Calculations on the (0 0 1) face of Ba-Y-Ru compound BaY₃Ru (Pmma) (6.6 Å film) with r²SCAN yield an average nearest-neighbor distance ⟨dNN⟩ of 2.950 angstrom, a slab thickness d between the centres of the outermost atoms of 5.306 angstrom and a shortest nearest-neighbor distance of 2.651 angstrom.
Calculations on Ba2 Ge1 Mg2 Si1 (Pmc2₁) with mBEEF yield a hole eff. mass (directional harmonic avg.) of 0.240 m_e and an E_mix (ref. BaMgSi and BaMgGe, both Pnma) of 0.613 meV atom⁻¹.
With optPBE-vdW, we obtain for Ge substituting for Sb in α-Cs3Sb2Cl9 (P-3m1) (1 in 4) (remark: doubtful: the moment doesn't fit the electron count, so bands are partly filled on this k-mesh) a total spin magnetic moment of the cell of 0.555 μ_B and a maximum atom-resolved spin moment of 0.130 μ_B.
With r2SCAN+D3(BJ), we obtain for a neutral S vacancy (site 2 of 3) in MoVS3Se (Pmm2) (24-atom cell, from the pure elements) a defect formation energy of 2.63 eV.
Calculations on the (100) surface of Cs2TeCl4Br2 (I4/mmm) (7.5 Å film) with PBEsol yield an EA of 3.83 eV.
Calculations on the titanium ruthenium silicide Ti₂RuSi₂ (P4/mbm) with r²SCAN yield a formation enthalpy of -0.84 eV atom⁻¹.
With HSE06, we obtain for a lead atom occupying a germanium lattice site (PbGe) in A15 Cr₃Ge (1 in 8) an electronic density of states near the Fermi level (within about 0.4 eV) of 0.558 states/eV per atom.
With r²SCAN, we obtain for a neutral phosphorus antisite on the cobalt site (PCo) in cobalt ruthenium phosphide CoRuP₂ (P2₁/m) (32-atom cell) a maximum host-atom displacement Δr_max of 0.356 angstrom.